DFT results

LDA gives SrYAl4 (space group F-43m) (remark: without LO-TO splitting) a top zone-centre optical mode of 364 cm^-1.
LDA predicts that Pt5SiAs (space group P4/mmm) (on the lattice of Ni5SiAs) has an electronic DOS in a window of about ±0.2 eV centered on the Fermi energy of 0.344 states/eV per atom.